formula, space group, system, method, work function [eV]
SnCuAg (1 1 0) surface, F-43m, 10.7 Å thick film, HSE12s, 4.44
AgAu (10-11) surface, P-3m1, 9.6 Å thick film, r2SCAN+rVV10+SOC, 4.84
Pd3V2 (0 0 1) surface, Cmcm, 8.7 Å thick film, DFT-PBEsol, 4.83
Pt3Ag2, -, "(0001) film, about 12 Å thick, with Ru for the outermost Pt", rev-vdW-DF2, 5.71
Zr2PbC, P63/mmc, "(11-20) surface, 8.4 Å film", DFT-r2SCAN, 3.49
TaTiB3 (0 0 1) surface, Cmcm, 9.2 Å thick film, DFT-HSE06, 4.32
GaPd2RhSc4 (10-10) surface, R-3m, 6.7 Å thick film, DFT-HSE06, 3.41
InPd3 (0001) surface, P6_3/mmc, 6.8 Å thick film, DFT-HSE06, 4.79
CuCoTi6 (1 0 0) surface, I4/mmm, 10.5 Å thick film, N12, 3.59
InIr2Ca2, -, "film with its surfaces parallel to the (100) planes, film thickness ~10 Å, plane indexed on the ordered lattice, Ba replacing the outermost Ca atoms", DFT-HSE06, 2.08
Al2PtBa (0 0 1) surface, Cmcm, 7.3 Å thick film, HSE12s, 3.30
Ti5In, Amm2, "(010) surface, 7.3 Å film", DFT (LDA), 3.45